Calculations on the W vacancy at the 1/2⟨111⟩ edge dislocation in W (space group Im-3m) (Burgers vector 1/2⟨111⟩, line along ⟨112⟩, glide plane (110), one defect per 7.7 Å of line) with DFT-PBEsol yield a distance of the lowest-energy site from the dislocation core centre of 0.7 Å.